compound	functional	remark	maximum F-Si bond length within the adsorbate [Å]	d(Si–H) in the adsorbate [Å]
SiHF<sub>3</sub> adsorbed on Ru/Si-terminated CsCl-type RuSi(110)	rev-vdW-DF2	a pose with a barely broken bond is lower; some starts fell apart, so it may be short-lived	1.59	1.47